Computed values

V_B in cubic boron arsenide (N_defect = 1e20 cm^-3, charge state -3, free-carrier scattering omitted) was studied in r²SCAN + T-matrix and Boltzmann transport (remark: this method missed its lab check on dopants that give free carriers; a lower structure may have been missed; this charge state may not be the stable one), where its lattice thermal conductivity reduction at 300 K equals 92 % and its thermal resistivity increment ΔW (300 K) equals 8.2 m K/kW.
Within PBEsol ΔSCF on r²SCAN+rVV10 geometries, a Cl atom (in Cl4Ta; bonded to Ta) of reacted TaCl5 (split into Cl4Ta (on Si and Ti) and Cl (on Ti)) on bare (001) surface of C54-TiSi2 (0.64 nm⁻² coverage) (remark: not checked against measurements; the thin slab distorts; the surface is metastable, as it has a lower form; other products may be lower) is found to have a Cl 2p3/2 CLS w.r.t. site-averaged Ta-bound Cl in TaCl5(g) (adsorbate-free surface WF added) of -3.28 eV.